Computed values

[r2SCAN+rVV10] NH2 adsorbed on Si(100)-(2×1), with one NH2 and one H on each dimer, and every NH2 on the same side of the row, coverage 0.85 per nm², intact (remark: at best metastable, as a reacted form is lower in r2SCAN+rVV10; a bond of the surface opens): deformation energy of the surface = 2.00 eV, deformation energy of the adsorbate = 0.05 eV, interaction energy of the deformed adsorbate and surface = -3.85 eV, nonlocal dispersion term of the adsorption energy = -0.11 eV, zero-point energy change on adsorption = 0.18 eV, highest harmonic wavenumber of the adsorbate = 3603 cm-1
[r2SCAN+rVV10] SiMe2(NMe2)2 adsorbed on a free monolayer of h-BN, coverage 0.74 per nm², intact: deformation energy of the surface = 0.01 eV, deformation energy of the adsorbate = 0.05 eV, interaction energy of the deformed adsorbate and surface = -0.55 eV, nonlocal dispersion term of the adsorption energy = -0.38 eV
[r2SCAN+rVV10] PEt3 adsorbed on bare Cu(111), coverage 0.67 per nm², intact: deformation energy of the surface = 0.09 eV, deformation energy of the adsorbate = 0.09 eV, interaction energy of the deformed adsorbate and surface = -2.17 eV, nonlocal dispersion term of the adsorption energy = -0.62 eV
[r2SCAN+rVV10] CO2 on the (0001) face of low-quartz SiO2 bearing 9.7 geminal silanol groups per nm², associative (non-dissociative) adsorption at 0.70 nm⁻²: deformation energy of the surface = 0.01 eV, deformation energy of the adsorbate = 0.00 eV, interaction energy of the deformed adsorbate and surface = -0.27 eV, nonlocal dispersion term of the adsorption energy = -0.12 eV, zero-point energy change on adsorption = 0.02 eV, highest harmonic wavenumber of the adsorbate = 2412 cm-1
[r2SCAN+rVV10] tBuCOOH adsorbed on hydroxylated monoclinic HfO2(-111), with 2.3 terminal OH and 2.3 bridging OH per nm², coverage 0.76 per nm², intact (remark: at best metastable, as a reacted form is lower in r2SCAN+rVV10): deformation energy of the surface = 0.50 eV, deformation energy of the adsorbate = 0.52 eV, interaction energy of the deformed adsorbate and surface = -2.77 eV, nonlocal dispersion term of the adsorption energy = -0.40 eV
[r2SCAN+rVV10] pyrrole adsorbed on hydroxylated anatase TiO2(001), with 4.7 terminal OH per nm², coverage 0.78 per nm², intact (remark: the real surface's reconstruction is left out): deformation energy of the surface = 0.50 eV, deformation energy of the adsorbate = 0.05 eV, interaction energy of the deformed adsorbate and surface = -1.27 eV, nonlocal dispersion term of the adsorption energy = -0.36 eV
[r2SCAN+rVV10] Ru(EtCp)2 adsorbed on amorphous Si3N4 with 4.3 NH2 and 4.3 NH per nm², associative (non-dissociative) adsorption at 0.86 nm⁻² (remark: one small patch, and a learned potential made the glass; the surface is metastable, as it has a lower form): deformation energy of the surface = 0.07 eV, deformation energy of the adsorbate = 0.04 eV, interaction energy of the deformed adsorbate and surface = -1.00 eV, nonlocal dispersion term of the adsorption energy = -0.65 eV
[r2SCAN+rVV10] atomic F on OH-terminated amorphous Ta2O5 (4.7 OH nm⁻²), adsorbate density 0.79 nm^-2 (remark: one small patch, and a learned potential made the glass; the surface is metastable, as it has a lower form): deformation energy of the surface = 2.98 eV, interaction energy of the deformed adsorbate and surface = -5.47 eV, nonlocal dispersion term of the adsorption energy = -0.03 eV, zero-point energy change on adsorption = 0.06 eV, highest harmonic wavenumber of the adsorbate = 580 cm-1
[r2SCAN+rVV10] atomic O adsorbed on bare tetragonal SrTiO3(001), TiO2-ended, coverage 0.83 per nm² (remark: the real surface's reconstruction is left out): deformation energy of the surface = 0.66 eV, interaction energy of the deformed adsorbate and surface = -3.27 eV, nonlocal dispersion term of the adsorption energy = -0.09 eV, zero-point energy change on adsorption = 0.08 eV, highest harmonic wavenumber of the adsorbate = 915 cm-1
[r2SCAN+rVV10] BF3 adsorbate on non-crystalline Al2O3 with an areal density of 7.2 OH groups per nm², associative (non-dissociative) adsorption at 0.90 nm⁻² (remark: one small patch, and a learned potential made the glass; the surface is metastable, as it has a lower form; a bond of the surface opens): deformation energy of the surface = 0.40 eV, deformation energy of the adsorbate = 1.57 eV, interaction energy of the deformed adsorbate and surface = -3.78 eV, nonlocal dispersion term of the adsorption energy = -0.25 eV, zero-point energy change on adsorption = 0.03 eV, highest harmonic wavenumber of the adsorbate = 1214 cm-1
[r2SCAN+rVV10] atomic O adsorbed on hydroxylated β-Ga2O3(010), with 5.8 terminal OH and 5.8 bridging OH per nm², adsorbate density 0.73 nm^-2 (remark: at best metastable, as a reacted form is lower in r2SCAN+rVV10; a bond of the surface opens): deformation energy of the surface = 3.39 eV, interaction energy of the deformed adsorbate and surface = -5.13 eV, nonlocal dispersion term of the adsorption energy = -0.11 eV, zero-point energy change on adsorption = 0.10 eV, highest harmonic wavenumber of the adsorbate = 906 cm-1
[r2SCAN+rVV10] HNMe2 adsorbed on GaN(0001), with OH on three in four of the top Ga atoms and H2O on the rest, coverage 0.95 per nm², intact (remark: the slab has an unscreened polarization field; the surface is metastable, as it has a lower form; at best metastable, as a reacted form is lower in r2SCAN+rVV10): deformation energy of the surface = 0.16 eV, deformation energy of the adsorbate = 0.01 eV, interaction energy of the deformed adsorbate and surface = -0.90 eV, nonlocal dispersion term of the adsorption energy = -0.23 eV